Calculated properties

MoF6 on am-InGaZnO4 with a surface OH concentration of 6.9×10¹⁴ cm⁻², coverage 0.86 per nm², reacted: MoOF6 (with O from the surface, on In and Zn) | r²SCAN+rVV10 (remark: not checked against measurements; one small patch, and a learned potential made the glass; the surface is metastable, as it has a lower form; other products may be lower) | reactive adsorption energy from the gas (negative if exothermic): -2.56 eV
clean Cu(111), reaction Ru(tmm)(CO)3 → Ru(tmm)(CO)2* + CO* (Ru(tmm)(CO)3 = tricarbonyl(trimethylenemethane)ruthenium) at a full inhibitor layer of hexafluoroacetylacetone (enol) (bound by Hhfac → C5HO2F6* + ½ H2; 2.7 per nm²), less one molecule per cell,, 1.48 nm² slab cell, gas phase at 10 Pa | transition-state theory on r²SCAN+rVV10 (remark: not checked against measurements; the inhibitors move aside, over an unknown barrier; with estimated vibrations) | Arrhenius activation energy of the reaction from the adsorbed state (250 °C): 0.43 eV | log10 of the prefactor of the reaction from the adsorbed state in s⁻¹ (250 °C): 13.1 | log10 of the rate constant of the reaction from the adsorbed state in s⁻¹ (250 °C): 8.9 | log10 of the reverse rate constant in s⁻¹ (250 °C): 7.0 | log10 of the forward rate per site in s⁻¹, ignoring the reverse reaction (250 °C): 4.2
the second intermediate in the aqueous cleavage of the Si-O bond of Si(OH)2F-OSiH3 (a cluster model of SiO2) by NH2OH (by its O), 3 further explicit waters, etchant at 1 mol/L, associative path; at this point: adduct | B3LYP-D4/C-PCM | Si-O distance (bond to the leaving group): 1.873 Å
molybdenum (Im-3m), Cu on Mo's site at the top of the slip by 1/2[1-11] on (110) | RPBE on r²SCAN geometries (remark: not checked against measurements) | segregation energy (on the site nearest the fault plane, negative if bound): -0.650 eV
near-interface O vacancy in HfO2/SiO2/strained Si0.5Ge0.5(001) (in-plane lattice constant of Si), 2.2 Å into the amorphous SiO2 from interface 1, the upper (001) face of Si0.5Ge0.5 against SiO2, at a site bonded to 2 Si | TASK (remark: one site in one model; shallow levels aren't counted) | stable charge across the gap of Si0.5Ge0.5: 0.00 e
thin-film Al0.67Sc0.33N(0001) capacitor (wurtzite phase, SrO-terminated SrIrO3(001) electrodes, short-circuited), 8 cation planes thick, ordered alloy with zigzag chains of the rarer cation, cubic perovskite SrIrO3 strained to fit the film, single domain, polarity named as it started, planes counted from the interface that the polarization points away from | r²SCAN+rVV10 (remark: not checked against measurements; the electrode is strained by up to 5.1%; the film didn't stay uniform, so its phase and any polarization are only the starting ones; an electrode reconstructed; an interface reacted) | density of states at the Fermi level in cation plane 1: 0.0042 per eV per cation | density of states at the Fermi level in cation plane 2: 0.00036 per eV per cation | density of states at the Fermi level in cation plane 3: 5.8e-05 per eV per cation | density of states at the Fermi level in cation plane 4: 1.4e-05 per eV per cation | density of states at the Fermi level in cation plane 5: 3.2e-05 per eV per cation | density of states at the Fermi level in cation plane 6: 0.00014 per eV per cation
gas-phase reaction HfCl4 + B(OH)(OSiH3)2 → Hf(OB(OSiH3)2)Cl3 + HCl, second reactant: a molecular model of boron's hydroxyl; surface modeled: silica | PW6B95-D3(BJ)//ωB97X-D3(BJ) (remark: not checked against measurements; the saddle lies below the separated products; another of the model's groups binds in the highest saddle, which may lie too low) | activation enthalpy at 298 K (from separated reactants, singlet path): 1.0 kJ/mol
the gas-phase dissociation SiCl3(dmp)⁺ → SiCl2(dmp) + Cl⁺, dmp: 3-dimethylaminopropyl | ωB97M-V//ωB97X-D3(BJ) (remark: not checked against measurements) | dissociation energy at 0 K: 9.85 eV